Within r2SCAN, P substituting for S in NiRh2S4 (space group I41/amd) (1 in 16) is found to have a length of lattice vector a of 6.827 Å, a c of 9.663 Å, an avg. dopant–NN distance (4 neighbors) of 2.268 Å and a ΔV_atom/V_atom of -0.277 %. ZnInNO (space group Pmc21, No. 26) was studied in HSE06, where its length of lattice vector a equals 3.446 Å, its b-axis length equals 5.829 Å, its c equals 5.462 Å, its ρ equals 6.363 g/cm^3, its avg. NN distance rNN equals 2.036 Å and its minimum nearest-neighbour distance equals 1.989 Å. Within r2SCAN, Ga substituting for Sn in SnGe4 (space group I41/a) (1 in 6) is found to have a length of lattice vector a of 9.206 Å, a c of 5.832 Å, an avg. dopant–NN distance (4 neighbors) of 2.477 Å and a ΔV_atom/V_atom of -1.553 %. YPdTl (space group P31m, No. 157) was studied in r2SCAN, where its length of lattice vector a equals 7.792 Å and its c equals 3.791 Å.